Compound, System, Functional, Remark, "ΔΦ_B,n (> 0 when the effective work function increases) [eV]"
"C substituting for O in a stack of amorphous Al2O3 sandwiched between W(110) electrodes, with 6.2 nm⁻² of excess O", "1.2 Å from the electrode's outer plane at interface 1, at a site bonded to 1 Al + 3 W, 8.8×10¹³ per cm²", DFT-PBEsol, one site in one model; only its sign was checked against measurements, 0.20
Ti vacancy in a stack of orthorhombic Hf0.5Zr0.5O2 between TiN(111) electrodes, "in the electrode's outer plane at interface 1, at a site bonded to 3 N + 1 O + 1 Zr, 6.3×10¹³ per cm²", DFT-r2SCAN, one site in one model; the defect moves or rebonds away from this site; includes another atom's leaving its site; includes a wider rearrangement of the stack; another form of the defect shifts it differently; the oxide holds a little charge at the Fermi level; only its sign was checked against measurements, 0.26
oxygen vacancy defect in an amorphous HfO2 capacitor with top and bottom Ru(0001) electrodes, "3.3 Å from the electrode's outer plane at interface 1, in the amorphous HfO2, at a site bonded to 3 Hf, 10.5×10¹³ per cm²", DFT-HSE06, one site in one model; run without spin; only its sign was checked against measurements, -0.44
an O vacancy in a stack of orthorhombic Hf0.5Zr0.5O2 between W(001) electrodes with 6.0 more O per nm², "2.1 Å from the electrode's outer plane at interface 1, at a site bonded to 1 W + 2 Zr, 7.5×10¹³ per cm²", DFT-r2SCAN, one site in one model; only its sign was checked against measurements, -0.17
single missing O atom in a stack of amorphous ZrO2 between two TiN(001) electrodes with 5.2 further O atoms per nm², "1.9 Å from the electrode's outer plane at interface 1, at a site bonded to 1 Ti + 2 Zr, 8.6×10¹³ per cm²", DFT-HSE06, one site in one model; only metastable here; includes a wider rearrangement of the stack; only its sign was checked against measurements, -0.24
"N at O's lattice site in an m-HfO2(010) stack between TiN(001) electrodes, excess O 3.7 nm⁻²", "2.1 Å from the electrode's outer plane at interface 1, at a site bonded to 2 Hf + 1 Ti, 9.4×10¹³ per cm²", DFT-r2SCAN, one site in one model; only its sign was checked against measurements, 0.09
nitrogen vacancy in a stack of a-Al2O3 between two TaN(001) electrodes, "4.4 Å inside the electrode from interface 1, at a site bonded to 6 Ta, 8.0×10¹³ per cm²", DFT-r2SCAN, one site in one model; includes a wider rearrangement of the stack; only its sign was checked against measurements, 0.05
Y on Si's site in a stack of amorphous SiO2 between Mo(110) electrodes with 1.8 more O per nm², "3.9 Å from the electrode's outer plane at interface 1, in the amorphous SiO2, at a site bonded to 4 O, 8.9×10¹³ per cm²", DFT-r2SCAN, one site in one model; the defect moves or rebonds away from this site; includes a wider rearrangement of the stack; only its sign was checked against measurements, 0.45
interstitial N in a stack of monoclinic HfO2(010) between W(110) electrodes with 5.6 more O per nm², "1.7 Å from the electrode's outer plane at interface 1, 9.4×10¹³ per cm²", LAK, one site in one model; the defect moves or rebonds away from this site; only its sign was checked against measurements, 0.10
an O vacancy in a stack of amorphous SiO2 between TiN(001) electrodes with 1.7 more O per nm², "3.9 Å from the electrode's outer plane at interface 1, in the amorphous SiO2, at a site bonded to 2 Si, 8.6×10¹³ per cm²", LAK, one site in one model; only its sign was checked against measurements, -0.04
TaN(001)/m-HfO2(001)/TaN(001) stack with an interstitial O, "3.4 Å inside the electrode from interface 1, 7.5×10¹³ per cm²", LAK, one site in one model; includes a wider rearrangement of the stack; only its sign was checked against measurements, -0.01
H on O's site in a stack of amorphous SiO2 between TaN(001) electrodes with 4.0 more O per nm², "2.6 Å from the electrode's outer plane at interface 1, at a site bonded to 1 Si + 1 Ta, 8.0×10¹³ per cm²", LAK, one site in one model; only its sign was checked against measurements, -0.23